[r2SCAN] BeAg₂I₄ (I4̄2m): hole eff. mass (directional harmonic avg.) = 0.641 m0
[HSE06] double perovskite barium lutetium tantalate: average volume per atom = 14.7 Å³/atom